Calculated properties

Compound & System & Method & Remark & net growth per cycle (GPC) of Nb at 200 °C [atoms/nm²] & net growth per cycle (GPC) of Si at 200 °C [atoms/nm²] & net growth per cycle (GPC) of Nb at 300 °C [atoms/nm²] & net growth per cycle (GPC) of Si at 300 °C [atoms/nm²] & net growth per cycle (GPC) of Nb at 400 °C [atoms/nm²] & net growth per cycle (GPC) of Si at 400 °C [atoms/nm²] \\
\hline
thermal ALD of NbSi2 on Si-terminated NbSi2(10-12) from NbH3Cp2, then SiH3N(CH3)2 & doses: 10 Pa for 2 s then 100 Pa for 10 s, with 5 s purges & a mean-field microkinetic model on rev-vdW-DF2 (worse than guessing on published processes) & this model missed its lab check; the model has no sink for the precursor's carbon, so any that stays limits growth; saturation is unsure, as dense layers rebuild the surface; no growth of NbSi2, with solid SiC favoured; that may be false, as this functional puts deposition too far uphill & 0.00 & 0.00 & 0.00 & 0.00 & 0.00 & 0.00 \\